Calculated properties

Calculations on gaseous Si(NMe2)2(OMe) (name: bis(dimethylamido)(methoxo)silicon) with CCSD(T)//ωB97X-D3(BJ) (remark: not checked against measurements) yield a vertical ionisation energy (VIE) of 6.70 eV, an adiabatic ionization energy (AIE) of 5.25 eV, a vertical electron affinity (VEA) of 0.32 eV, an electron affinity E(optimized neutral) − E(optimized anion) of 1.11 eV and an anion VDE of 2.00 eV.
With TASK on r2SCAN geometries, we obtain for α-Ga2O3 (R-3c) with H on 1.04% of the O sites (6.5×10²⁰ cm⁻³) (periodic array of neutral dopants, at the undoped r2SCAN lattice, no spin-orbit coupling) (remark: not checked against measurements) a calculated undoped band-gap energy Eg0 of 4.573 eV.
Calculations on a Zn atom (bonded to 4 O at 1.92 to 2.04 Å) (the highest in coupling of 3 such) in In-Ga-Zn oxide (amorphous, 5:1:3 metal atomic ratio) (pristine, quenched model 5) with HSE06 on r2SCAN geometries (remark: such values missed their lab check; a learned potential made the glass) yield a C_Q(⁶⁷Zn) of 33.3 MHz.
Calculations on the band of the Al-O stretch of OH bonded to Al and Hf (one mode per cell) at the reacting site after the step O-H* + Hf(NMe2)4 → O-Hf(NMe2)3* + HNMe2 on AlN(10-10), with one OH on each top Al and one H on each top N (0.9 nm² cell) with rev-vdW-DF2 (remark: the product may have lower forms) yield a wave number (harmonic) of 726 cm⁻¹.